GGA-PBEsol run on C15 Ni2Ca (Fd-3m, no. 227), strontium incorporated on the calcium sublattice (SrCa), substitution level 1/8 finished: density of states within about 0.4 eV of the Fermi level = 0.791 states/eV per atom
GGA-PBE run on AuCu3-type Tl3La, mercury incorporated on the thallium sublattice (HgTl), substitution level 1/24 (remark: doubtful) finished: density of states within about 0.4 eV of the Fermi level = 0.496 states/eV per atom
r²SCAN run on PdNi3Ge2Si2 (Pm), Bi substituting for Ge (next to 2 Ge, 4 Ni and 2 Pd), 25% Bi finished: density of states within about 0.4 eV of the Fermi level = 0.334 states/eV per atom
GGA-PBE run on TiHf3C4 (Pmmm, no. 47), tantalum incorporated on the titanium sublattice (TaTi), substitution level 1/4 finished: density of states within about 0.4 eV of the Fermi level = 0.155 states/eV per atom